formula  space group  system  method  remark  result
Li2Zn2PSb  R3m  -  SevenNet-0 (machine-learned potential)  -  c44 17.84 GPa; Poisson's ratio ν_H in the Hill approximation 0.323; isotropic aggregate V_P 3.799 km s⁻¹; S-wave velocity of the polycrystalline material 1.944 km s⁻¹; elastic Debye temperature θ_D 243.1 K
In6AlN7  I-4m2  -  PET-MAD-S 1.6 (machine-learned potential)  without LO-TO splitting  maximum zone-center phonon frequency (no LO-TO splitting) 656 1/cm
Bi2Sb2S2TeSe3  Cm  -  rVV10  -  volume per atom 29 Å³/atom
KLi2LaP2  P-3m1  -  PET-OMat-S+D3(BJ) (machine-learned potential)  -  c44 27.71 GPa; Poisson's ratio ν_H in the Hill approximation 0.183; isotropic aggregate V_P 5.082 km s⁻¹; S-wave velocity of the polycrystalline material 3.167 km s⁻¹; elastic Debye temperature θ_D 371.9 K
LiAgZnIn  F-43m  -  r²SCAN  -  volume per atom 17 Å³/atom
Hf8Ir2AgAu  I4/mmm  -  PET-MAD-S 1.6 (machine-learned potential)  -  bulk modulus 131 GPa
Hf3ZrCN3  Pm-3m  -  vdW-DF-cx  -  calculated VBM–CBM gap 0.0 eV
MgZn2Se3  P3m1  -  M06-HF  -  calculated E_g (direct) 7.702 eV
Mn3FeNi2  P4/mmm  +3% (110) biaxial strain  SevenNet-l3i5 (machine-learned potential)  without LO-TO splitting  maximum zone-center phonon frequency (no LO-TO splitting) 268 1/cm
Cs3KRb2Au3Cl3  Cm  -  SCAN+rVV10  -  volume per atom 39 Å³/atom
GaAl3As3Sb  P3m1  +2.4% equibiaxial strain in (0001), other strain components zero  PBEsol  without LO-TO splitting  maximum zone-center phonon frequency (no LO-TO splitting) 347 1/cm
Ag3AuTeSe  Cm  -  rVV10  doubtful: the cell and its end members may not have kept one structure  enthalpy of mixing ΔH_mix from the P4mm end members Ag4TeSe and Au4TeSe -14.73 meV atom⁻¹
PbSnS3  C2/m  -  HSE06  -  formation energy per atom -0.4 eV per atom
Al4AsS3  I4/mmm  -  r²SCAN  -  lowest zone-centre optic mode frequency (negative when imaginary) 62.10 1/cm
HfTaSi  P4/nmm  -  r²SCAN  -  density of electronic states g(E) within roughly 0.4 eV on either side of the Fermi level 0.390 states/eV per atom
Y5SbP4  Immm  -  HSE12s  -  density of electronic states g(E) within roughly 0.2 eV on either side of the Fermi level 0.079 states/eV per atom
ScInGa2N4  R-3m  -1.2% biaxial strain in the (0001) plane  PBEsol  -  (0001) out-of-plane strain 0.570 %
RbKTl2BrCl3  Pm  -  PET-OMAD-S (machine-learned potential)  -  formation energy per atom -1.4 eV per atom
Zr3Ta3SiAs2  P-62m  -  HSE06  doubtful: it includes the strain energy of another functional's geometry  formation energy per atom -0.8 eV per atom
Na2InGaTe4  I-4  -  PBEsol  -  formation energy per atom -0.5 eV per atom
Ti2WAl3  P2/m  -  HISS  -  volume per atom 16 Å³/atom
La2Pd2GeAs  P-6m2  -  PBEsol  -  room-temperature resistivity 87 uOhm cm
Ba3LaO4  C2/m  -  HSE06  -  bulk modulus 82 GPa
PtPd2Mg  P4/mmm  -  r²SCAN  without LO-TO splitting  maximum zone-center phonon frequency (no LO-TO splitting) 258 1/cm